| compound | symmetry | method | DOS(EF) [per eV per atom] |
|---|---|---|---|
| Ca3Zn4Si2 | C2/m | r2SCAN meta-GGA | 0.30 |
| CaLaNi2Pt6B2 | Cmmm | r2SCAN meta-GGA | 0.46 |
| NpIn7 | Fm-3m | r2SCAN meta-GGA | 0.53 |
| LaPdScTe3 | P21/m | r2SCAN+rVV10 | 0.055 |
| Ag6PtCl12 | R-3 | r2SCAN+rVV10 | 0.45 |
| NaAg2ZnF6 | P21/c | r2SCAN meta-GGA | 0.17 |
| EuScIn6 | P4/mmm | r2SCAN meta-GGA | 0.47 |
| Fe6GaGe | P4/mmm | r2SCAN meta-GGA | 0.54 |
| V6FeGe | Pm-3 | r2SCAN meta-GGA | 1.00 |
| Ba2HfIrO6 | R-3m | r2SCAN meta-GGA | 0.34 |
| YC2 | C2/m | r2SCAN meta-GGA | 0.088 |
| ScPtSi | P-62m | r2SCAN meta-GGA | 0.39 |
| Sc5Si4 | Pnma | r2SCAN meta-GGA | 0.75 |
| MgIrAsO6 | P-31c | r2SCAN meta-GGA | 0.12 |
| V3Mn2 | P4/mmm | r2SCAN meta-GGA | 0.56 |
| Sc2PtCuGa4 | Amm2 | r2SCAN meta-GGA | 0.29 |
| Ca2Rh2Cu | Immm | r2SCAN meta-GGA | 0.49 |
| Ni8N | Fm-3m | r2SCAN meta-GGA | 1.18 |
| LaCu4GeP2 | P4/nmm | r2SCAN meta-GGA | 0.27 |
| ScPd9Ga2 | P4/mmm | r2SCAN meta-GGA | 0.74 |
| YPo | Fm-3m | r2SCAN+rVV10 | 0.67 |
| Au5Bi6 | C2/m | r2SCAN+rVV10 | 0.39 |
| Y2ScGa6 | P6/mmm | r2SCAN meta-GGA | 0.38 |
| SrCoGa6 | P4/mmm | r2SCAN meta-GGA | 0.39 |
| Ta3WB4 | Amm2 | r2SCAN meta-GGA | 0.27 |
| Sr2Y3Sn4 | P21/c | r2SCAN meta-GGA | 0.24 |
| CaMg2Au2Zn2 | R-3m | r2SCAN meta-GGA | 0.41 |
| MgNiIr2B | P4/mmm | r2SCAN meta-GGA | 0.29 |
| Y12Co5Te | Immm | r2SCAN meta-GGA | 0.53 |
| Sr2Pd2Pb | C2/c | r2SCAN meta-GGA | 0.63 |
| SrRh3Si2 | Imma | r2SCAN meta-GGA | 0.34 |
| MgNiRuGa | Pmmm | r2SCAN meta-GGA | 0.35 |